Simulation summary

We ran r2SCAN on Ta_Ni at the Σ3 (112)[1-10] STGB in CsCl-type NiAl (substitutional at the most open Ni site, one solute per 0.80 nm²) (remark: not checked against measurements) and found that its segregation energy from a substitutional site in bulk NiAl (negative if bound) is -0.85 eV.
When Mo substituting for Ni at the coincidence interface of NiAl(110) with O-terminated α-quartz SiO2(0001) (substituting for Ni 1.3 Å from the interface plane, one solute atom per 1.74 nm², matched at 15:8 surface cells, rotated by 30°, SiO2 strained by 2.9% and 0.8%) is calculated with r2SCAN (remark: not checked against measurements; an idealized interface, with no sites tried inside the SiO2; the partner has distorted), the segregation energy from a substitutional site in bulk NiAl (negative if bound) is -0.62 eV.